* ZnCd2Se3 (#24): DFT (PBEsol) formation energy -0.49 eV atom⁻¹
* CrAlF6 (#148): RPA@r2SCAN formation energy -3.36 eV atom⁻¹
* La5C (R-3m): PET-OMAD-S (machine-learned potential) formation energy -0.04 eV atom⁻¹
* NaAsS2 (#166): optB88-vdW (remark: doubtful: it includes the strain energy of another functional's geometry) formation energy -0.69 eV atom⁻¹
* BaPdN (P42/mmc): hybrid DFT (HSE06) (remark: doubtful: it includes the strain energy of another functional's geometry) formation energy -0.41 eV atom⁻¹
* LaYMn2Rh2P4 (#21): DFT (r2SCAN) formation energy -1.01 eV atom⁻¹
* InBNP (R3m): DFT (r2SCAN) formation energy -0.28 eV atom⁻¹
* Mo2N (#194): SevenNet-0 (machine-learned potential) formation energy -0.31 eV atom⁻¹ [measured: Mo2N (phase not stated): formation enthalpy -19.5 kcal/mol (298.15 K, combustion calorimetry)]
* Fe2Pt3Ni (#12): DFT (r2SCAN) formation energy -0.31 eV atom⁻¹
* Sc2GeS (#122): hybrid DFT (HSE06) formation energy -0.99 eV atom⁻¹
* V6AlSb (#200): DFT (r2SCAN) formation energy -0.21 eV atom⁻¹
* K2LiIrBr6 (#164): DFT (r2SCAN) formation energy -1.41 eV atom⁻¹
* Mg4CuSi (I422): DFT (r2SCAN) formation energy -0.07 eV atom⁻¹
* Mg2Hg4Te5Se (Cm): DFT (r2SCAN) formation energy -0.51 eV atom⁻¹
* Mo4C3 (#139): rev-vdW-DF2 (remark: doubtful: it includes the strain energy of another functional's geometry) formation energy -0.07 eV atom⁻¹
* Fr2Tl3InCl6 (Amm2): r2SCAN+rVV10 formation energy -1.46 eV atom⁻¹
* Hf4ZnO2S (P-6m2): MS-PBEl (remark: doubtful: it includes the strain energy of another functional's geometry) formation energy -1.34 eV atom⁻¹
* Li2RbPSe2S2 (Fmm2): DFT (PBEsol) formation energy -0.90 eV atom⁻¹
* CaCu2SiS4 (I-42m): PET-OMAD-S (machine-learned potential) formation energy -0.90 eV atom⁻¹
* Cd3MgS2Te2 (R3m): rMS-RPBEl (remark: doubtful: it includes the strain energy of another functional's geometry) formation energy -0.60 eV atom⁻¹
* CdSiN2 (I-42d): PET-MAD-S 1.6 (machine-learned potential) formation energy -0.74 eV atom⁻¹
* Sc2TiPd3 (#65): hybrid DFT (HSE06) formation energy -0.88 eV atom⁻¹
* ZrCo5 (F-43m): DFT (r2SCAN) formation energy -0.13 eV atom⁻¹
* FeRuRhGe (#216): DFT-LDA formation energy -0.17 eV atom⁻¹
* BeAlB (F-43m): DFT (PBEsol) formation energy -0.05 eV atom⁻¹
* Mo6AlGe (#200): DFT (r2SCAN) formation energy -0.22 eV atom⁻¹
* Ta2VC3 (#129): DFT (r2SCAN) formation energy -0.65 eV atom⁻¹
* CaLaZnTaO6 (#8): SevenNet-0+D3(BJ) (machine-learned potential) formation energy -2.93 eV atom⁻¹
* CaNiGeSi2 (#107): AM05 (remark: doubtful: it includes the strain energy of another functional's geometry) formation energy -0.53 eV atom⁻¹
* MoGeSi (#65): hybrid DFT (HSE06) formation energy -0.34 eV atom⁻¹
* Nb3Cr (Immm): hybrid DFT (HSE06) formation energy 0.30 eV atom⁻¹
* Fr2Ga2As2O (#12): DFT (PBEsol) formation energy -0.80 eV atom⁻¹